Simulation summary

According to AM05, V2Ti2CN3 (space group Cmmm) (under uniaxial strain of +1.2% in the [001] direction) has an electronic density of states near the Fermi level (within about 0.2 eV) of 0.501 states/eV per atom.
According to MGGAC, TlKIn2O2 (space group Cm) (at 2 GPa) has an electronic density of states near the Fermi level (within about 0.2 eV) of 0.087 states/eV per atom.
According to MS0, HgIn4P4Te (space group R3m) has a ΔHf of -0.2 eV per atom.
According to optPBE-vdW, bismuth selenide chloride (space group P2_1/m) has a ΔHf of -0.8 eV per atom.
According to EV93, InAl4As4Sb (space group I-4m2) (at 8 GPa) (remark: doubtful) has an extinction coefficient k at 193 nm of 2.772.
According to PBEsol+DMFT, Mn2FeS4 (space group C2/m) has a largest long-lived d-shell local moment in the paramagnetic state of 1.200 μ_B, a largest instantaneous d-shell magnetic moment of 2.223 μ_B and a quasiparticle mass renormalisation of 2.496.
At the r²SCAN level, beta-MoB (space group Cmcm) (-0.5% biaxial strain in the (100) plane) shows an electronic density of states near the Fermi level (within about 0.2 eV) of 0.427 states/eV per atom, an average Fermi velocity of 5.960 10⁵ m/s, an E_strain of 0.992 meV atom⁻¹ and a mean biaxial stress (tension positive) of -3.143 GPa.
At the r²SCAN level, ordered In0.5Al0.5N (space group Pmc2_1) shows a bulk modulus K of 173 GPa.